Calculated properties

| formula | case | functional | remark | result |
|---|---|---|---|---|
| Ti(CH$_{3}$)$_{2}$(a) → Ti(CH$_{3}$)(a) + CH$_{3}$(a) at the Al-terminated Al$_{3}$Ti(110) surface | - | harmonic transition-state theory on rev-vdW-DF2 | this method missed its lab check on barriers | log10 k$_{fwd}$ (s⁻¹) at 200 °C 2.2; log10 k$_{fwd}$ (s⁻¹) at 300 °C 4.2; log10 k$_{fwd}$ (s⁻¹) at 400 °C 5.5; base-10 logarithm of the per-site reverse rate constant in s⁻¹ at 300 °C and unit coverages 9.0 |
| a Ga dangling bond (backed by three N) near the interface of Si3N4 on the polar faces of GaN | 0.6 Å into the GaN from interface 1, the Ga face, (0001), of GaN against Si3N4, total charge 0, reaction: Ga-H + HF → Ga-F + H2 | r2SCAN+rVV10 | one path at one site in one model; a doubtful saddle; no saddle lies above both ends; not checked against measurements | transition-state energy relative to the isolated neutral passivated site and gas-phase HF 1.38 eV |
| regular O atom near the interface of amorphous Al2O3 on ZnO(11-20) | 3.1 Å into the amorphous Al2O3 from interface 1, total charge +1, reaction: O-H → H on another O, sought towards the channel's middle | HSE06 + transition-state theory with a kT/h prefactor | one path at one site in one model; not checked against measurements | log10 of the forward rate constant (s⁻¹) from the ZPE-corrected barrier at 125 °C -0.1; log10 of the forward rate constant (s⁻¹) from the ZPE-corrected barrier at 400 °C 5.5; log10 of the reverse-reaction rate per second with zero-point vibrational energy correction, 125 °C 5.0; log10 of the reverse-reaction rate per second with zero-point vibrational energy correction, 400 °C 8.5 |
| hydroxylated ($\bar{1}$11) surface of monoclinic HfO$_{2}$ with 2.3 terminal and 2.3 bridging OH groups per nm² | N atom (in C6H17HfN2; bonded to 2 C and Hf) of the adsorbed product of the step O-Hf(NEtMe)3* → O-HfH(NEtMe)2* + MeN=CHMe (earlier: Hf(NEtMe)4 binds at O-H and loses NEtMe as HNEtMe), coverage 0.76 per nm² | r2SCAN ΔSCF on r2SCAN+rVV10 geometries | its lab check passed, but had no case like this; the product may have lower forms | binding energy E$_{b}$ of the nitrogen 1s level with respect to the vacuum level of the surface without adsorbates (calibrated to one measured line) 402.51 eV |
| bare rutile TiO2(110) | etch step COF2(g) → COF (on 1 O) + F (on 1 Ti) (COF2 breaking its C-F bond), 1.15 nm² cell | rev-vdW-DF2//r2SCAN+rVV10 | not checked against measurements; sensitive to the slab's thickness | activation energy E$_{a}$, referenced to the adsorbed state 0.71 eV; transition state energy with respect to the separated reactants 0.13 eV; activation energy of the reverse reaction 1.74 eV; overall activation energy, taken as the largest climb from any state to a later one 0.71 eV |
| wz-AlN with Sc on 25% of all cation sites, ordered into alternate cation layers along c | stress-free, Al36Sc12N48 cell | hybrid DFT (HSE06) | the same calculation in r2SCAN+rVV10 missed its lab check | k_t² 12.1 % |
| gaseous BEtCl⁻ | singlet, anion of: chloro(ethyl)boron | ωB97X-D3(BJ) | - | stockholder (Hirshfeld) charge on B -0.35 e; total Hirshfeld charge of the C₂H₅ ligand -0.32 e; stockholder (Hirshfeld) charge on Cl -0.32 e |
| clean W(100) surface | one impact of a neutral 8 eV He atom, incident along the normal, on a line that passes 0.77 Å from W at the top and 1.23 Å from W 1.5 Å below the top, slab at 0 K, depths below the host's highest atom, negative above it | r2SCAN molecular dynamics | one trajectory, not a mean | potential energy change ΔV at 0.7 fs along the trajectory 0.03 eV; potential energy change ΔV at 4 fs along the trajectory 0.12 eV; potential energy change ΔV at 7.3 fs along the trajectory 0.32 eV; potential energy change ΔV at 10.8 fs along the trajectory 1.21 eV; potential energy change ΔV at 14.6 fs along the trajectory 6.01 eV; potential energy change ΔV at 16 fs along the trajectory 4.40 eV |